{"formula": "YSc2Al3N6", "sg": "P-3m1", "case": "C substituting for N (next to 6 Al), 1 in 24", "xc": "r2SCAN meta-GGA", "net spin moment of the cell [μB]": 1, "largest spin moment on one atom [μB]": 0.307}